First-principles data

Zn3AgTi12 [P4/mmm], Li_Zn defect (site 1 of 2), 1 in 6 / BEEF-vdW (remark: doubtful: it includes the strain energy of another functional's geometry) / substitution energy: 1.6 eV
Ga2InZr2 [P4/mbm], Pb_Ga defect, 1 in 12 / r2SCAN+SOC / electronic density of states near the Fermi level (within about 0.4 eV): 0.491 states/eV per atom
Al2Ti [I4/mmm], Ti_Al⁰ defect, 27-atom cell, Ti-rich / DFT-r2SCAN / E_f: -0.9 eV
CuTlSe [P4/nmm], ultrathin sheet, 2 layers / DFT-HSE06 / calculated minimum vertical band gap: 1.561 eV
Sn3Ti2SSe9 [P1], Bi_Se defect (site 6 of 9), 1 in 18 / r2SCAN+D3(BJ) / electronic density of states near the Fermi level (within about 0.4 eV): 0.206 states/eV per atom
TaScO4 [P2/m], ultrathin sheet, 2 layers / DFT-PBEsol / electron affinity: 4.6 eV
Ti2CF2 [P-3m1], neutral F interstitial, 35-atom cell / HSE03 / electronic density of states near the Fermi level (within about 0.4 eV): 0.249 states/eV per atom
ordered Rb0.8K0.2H(11-20) slab [R-3m], 4.1 Å film / HISS (remark: doubtful: it includes the strain energy of another functional's geometry) / surface energy γ: 0.2 J/m^2
GaB2As2Sb(100) slab [Imm2], 3.5 Å film / DFT-HSE06 / electron affinity: 3.5 eV
Sn2InSb(110) slab [I-42d], 7.0 Å film / DFT-PBEsol / mean NN distance: 2.853 Å / z_max − z_min of the slab's atomic positions: 5.359 Å / separation of the closest pair of atoms: 2.830 Å
Al6Co5Ru [Cmmm] / DFT-HSE06 / electronic density of states near the Fermi level (within about 0.4 eV): 0.138 states/eV per atom
Nb2YGdO8 [I-4m2] / SevenNet-0 (machine-learned potential) / shear modulus (VRH average): 26.12 GPa / Hill Young's modulus E_H: 73.02 GPa / highest Gamma-point phonon wavenumber of the calculated cell: 876.3 cm⁻¹ / enthalpy of mixing ΔH_mix from the I41/amd end members GdNbO4 and YNbO4: 0.534 meV/atom / Poisson's ratio (Hill): 0.398 / v_L (polycrystal): 5.519 km/s
AuCsTe [Pmma], Cs_Au⁰ defect, 24-atom cell, from the pure elements / r2SCAN+D4 / E_f: -0.4 eV
IrZrP(10-10) slab [P-62m], 5.5 Å film / DFT-r2SCAN / surface energy γ: 2.2 J/m^2
Ti2Zn5Sn [Pbam], Mo substituting for Ti, 1 in 8 / r2SCAN+rVV10 / electronic density of states near the Fermi level (within about 0.4 eV): 0.359 states/eV per atom
Al2Mo4W [R3m] / DFT-r2SCAN / ρ: 9.526 g/cm3 / mean NN distance: 2.625 Å / lattice constant a: 4.446 Å / unit-cell edge length c: 18.99 Å / average nearest-neighbor distance around W (CN = 8): 2.727 Å / average nearest-neighbor distance around Mo (CN = 8): 2.705 Å
Ir2NbTiCa [I-4m2] / DFT-HSE06 / electronic density of states near the Fermi level (within about 0.4 eV): 0.496 states/eV per atom
Nb3Ta4 [P6/mmm] / r2SCAN+SOC / formation energy: 0.1 eV per atom
MgS2 [Pa-3], (001) surface, 6.1 Å film / DFT-PBEsol / electron affinity: 3.4 eV
Ag2Pd9Fe [P4/mmm], Pd_Ag⁰ defect, 24-atom cell / optPBE-vdW / electronic density of states near the Fermi level (within about 0.4 eV): 1.107 states/eV per atom / spin polarization near E_F: -18.86 % / net spin magnetisation per cell: 10.01 Bohr magnetons / maximum local spin moment: 3.262 Bohr magnetons
Sr5In3 [Fmmm], Zr substituting for Sr (8-fold site), 1 in 20 / DFT-r2SCAN / electronic density of states near the Fermi level (within about 0.4 eV): 0.947 states/eV per atom
MgO [Fm-3m], substitutional vanadium on the Mg site, 1 in 27 / optB86b-vdW+U / net spin magnetisation per cell: 3.002 Bohr magnetons / maximum local spin moment: 2.668 Bohr magnetons
BiAuPd2 [Fm-3m], Pb_Bi defect, 1 in 8 / r2SCAN+SOC (remark: doubtful) / substitution energy: -0.4 eV
ZnGdAsO(100) slab [P4/nmm], 5.9 Å film / DFT-HSE06 / maximum local spin moment: 6.855 Bohr magnetons